We ran r2SCAN on an In atom (bonded to 4 O and 1 H; to 5 O without the defect; 2.19 Å from the defect) at an O vacancy holding two H (charge 0; as two H on metals; the missing O was bonded to 1 In, 1 Ga and 1 Zn; nearest metals Ga at 1.8 Å, Zn at 2.2 Å, In at 2.3 Å, Zn at 2.8 Å and Ga at 3.6 Å) in amorphous InGaZnO4 (remark: not checked against measurements; a learned potential made the glass; includes a lasting rearrangement of the glass; with the core hole its sign may differ) and found that its initial-state In 1s binding energy relative to the average for indium in the defect-free film is 0.86 eV and its initial-state In 1s core-level binding energy shift relative to the same atom in the defect-free structure is 0.48 eV. We ran one-shot HSE06 on r²SCAN+rVV10 orbitals and geometries on an isolated slab with 6 metal-atom layers built from bulk ferroelectric Pca21 ZrO2 in the (100) orientation (polar c axis, coverage of 2 NH3 per 26 Å² on each face) (remark: not checked against measurements; sensitive to the arrangement of H; the k-mesh can miss a band edge) and found that its electron affinity from the bulk CBM, averaged over both surfaces is -0.55 eV. We ran r2SCAN on the Frank partial bounding an extrinsic stacking fault in cubic AlSb [F-43m, #216] (partial with b = 1/3⟨111⟩ bounding a (111) stacking fault, ξ ∥ ⟨110⟩, lowest-energy core of those found, dipole supercell with cores 23 Å apart) (remark: not checked against measurements) and found that its smallest bond angle in the antimony-core dislocation structure is 82 °, its max. bond angle, Sb dislocation core is 139 °, its minimum Voronoi atomic volume deviation from the bulk value in the Sb dislocation core is -6.6 % and its upper limit of the per-atom Voronoi volume change with respect to the perfect crystal, Sb core is 14.4 %. When a C atom (bonded to 3 H and N; one of 10 alike) of intact adsorbed Ta(NMe2)5 on Ru(0001), with a quarter layer of O in hcp hollows (2×2) (coverage 0.99 per nm²) is calculated with RPBE ΔSCF on r²SCAN+rVV10 geometries (remark: not checked against measurements; the hole is probably overscreened in this small cell), the C 1s XPS chemical shift vs. C bonded to 3 H and N in gas-phase Ta[N(CH3)2]5 (adsorbate-free surface work function added) is 0.12 eV.